DFT results

formula, symmetry, system, functional, remark, formation energy in the 0 charge state with the Fermi level at the valence band maximum [eV], formation energy in the -1 charge state with the Fermi level at the valence band maximum [eV], formation energy in the -2 charge state with the Fermi level at the valence band maximum [eV]
LaY7O12, C2/c, "Y on La's site, in the growth that favours it most", r2SCAN with HSE06 band edges, "Its formation energy is below zero at every Fermi level, so either the crystal takes up this defect in bulk, or a competing phase that would limit it isn't listed", -0.21, 4.90, 10.86